DFT results

Na2H16SO12 [P-1], +2.25% biaxial strain parallel to (001), zero out-of-plane strain | rVV10 | effective mass of electrons: 0.51 m₀
MgPdAu6 [I4/mmm] | PET-OMat-S (machine-learned potential) | formation energy: -0.27 eV atom⁻¹
FePd6Ir [P4/mmm] | TM (remark: doubtful) | electronic density of states near the Fermi level (within about 0.2 eV): 1.206 states/eV per atom | spin polarisation of the electronic states near the Fermi level: -7.18 % | largest local magnetic moment (spin contribution): 3.287 Bohr magnetons
Mn3CoFe6Ni6 [I4mm], +1.5% uniaxial strain along [001] | DFT (PBEsol) | electronic density of states near the Fermi level (within about 0.4 eV): 1.222 states/eV per atom | spin polarisation of the electronic states near the Fermi level: 8.78 % | largest local magnetic moment (spin contribution): 2.966 Bohr magnetons | energy difference ΔE with respect to the unstrained lattice: 1.520 meV per atom | σ (uniaxial, tension positive): 3.121 GPa
ordered Cs0.5K0.5TiO6I [C2], +1.6% biaxial strain parallel to (001) | DFT (r2SCAN) | energy difference ΔE with respect to the unstrained lattice: 1.526 meV per atom | average in-plane stress (tensile positive): 1.083 GPa
Ni2Cu4Al9 [P-3m1], external pressure of 5 GPa | DFT (PBEsol) | computed band-gap energy: 0.00 eV
SmNiRuGe2 [I-4m2] | DFT (PBEsol) | formation energy: -0.63 eV atom⁻¹
ordered LaCoZn0.5Cd0.5 [P-3m1] | DFT (r2SCAN) (remark: doubtful: a missing or small moment may come from starting with too little spin, or none) | electronic density of states near the Fermi level (within about 0.4 eV): 0.959 states/eV per atom
TaSi4C5 [P3m1] | DFT (r2SCAN) | formation energy: -0.19 eV atom⁻¹
Ga2AsBi [I-42d], external pressure of 3 GPa | WC | computed band-gap energy: 0.00 eV
K2MoF6 [P-3m1] | DFT (r2SCAN) (remark: doubtful: two programs disagree under PBEsol) | absorption index k at 193 nm: 0.145
Ta2Se3 [P2_1/m], +0.75% biaxial strain parallel to (100) | HISS | electronic density of states near the Fermi level (within about 0.2 eV): 0.230 states/eV per atom | energy difference ΔE with respect to the unstrained lattice: 1.488 meV per atom | average in-plane stress (tensile positive): 1.512 GPa
Hf2ZrVSe8 [C2/m] | rev-vdW-DF2 | average nearest-neighbor distance at the 6-coordinate V site: 2.563 Å
NaCdF3 [Pm-3m] | r2SCAN+rVV10 | strong optical absorption onset E_onset at 10 μm⁻¹: 5.453 eV | reflectance (589 nm): 3.097 % | index of refraction at 589 nm: 1.427 | absorption index k at 589 nm: 0.000 | index of refraction at 193 nm: 1.518 | absorption index k at 193 nm: 0.405
Sr4MgSe5 [I4/mmm], lattice parameters set to Sr4MgS5 values | OFR2 | computed band-gap energy: 1.92 eV
Ir3Co4 [R3m], uniaxial strain ∥ [1-100]: -1% | DFT (PBEsol) | average strain perpendicular to the loading direction: 0.251 %